DFT results

Q: What does r2SCAN+rVV10 give for MoOCl4 adsorbed on bare cubic TaN(100), distorted (coverage 0.65 per nm², intact) (remark: partly dissociated, with a bond stretched by over 18%; the thin slab distorts; the surface is metastable, as it has a lower form; at best metastable, as a reacted form is lower in r2SCAN+rVV10)?
A: The shortest adsorbate–surface Mo–Ta distance is 2.74 Å, the shortest adsorbate–surface Cl–Ta distance is 2.40 Å, the shortest adsorbate–surface Mo–N distance is 2.22 Å, the shortest adsorbate–surface O–Ta distance is 1.85 Å, the largest Mo-O bond length change upon adsorption is 0.370 Å and the largest Mo-Cl bond length change upon adsorption is 0.272 Å.

Task: estimate the PBEsol (partly with r2SCAN force constants) + T-matrix and Boltzmann transport result for yttrium replacing indium in ZnInGaO4 (IGZO) in R3m (ordered structure, neutral charge state, defect concentration 1×10²⁰ cm⁻³) (remark: the same calculation in r2SCAN missed its lab check; the real, disordered material conducts heat much less well).
Answer: defect contribution to the mean phonon scattering rate at 0.5 THz 0.0029 ns⁻¹, defect contribution to the mean phonon scattering rate at 1 THz 0.044 ns⁻¹, defect contribution to the mean phonon scattering rate at 1.5 THz 0.22 ns⁻¹, defect contribution to the mean phonon scattering rate at 2 THz 0.69 ns⁻¹, defect contribution to the mean phonon scattering rate at 3 THz 7.9 ns⁻¹ and defect contribution to the mean phonon scattering rate at 4 THz 7.8 ns⁻¹

Task: estimate the RPBE//rev-vdW-DF2 result for the reaction SiH3CH2CHCH2* → CH2CHCH2* + SiH3* on Ni-terminated δ-Ni2Si(100) (axes b < a < c) (remark: the barrier may be too low, as DFT didn't follow the whole path; it probably has a faster way to split).
Answer: activation energy from the adsorbed reactant 1.35 eV and apparent activation energy relative to the gas-phase reactant -0.28 eV

Q: What does B2GP-PLYP-D3(BJ)//ωB97X-D3(BJ) give for the gas-phase dissociative electron attachment e⁻ + W(NH2) → W + NH2⁻ (remark: not checked against measurements; includes a large, rough spin-orbit shift; a ground state's spin is unsure)?
A: The thermochemical onset at 0 K is 3.32 eV.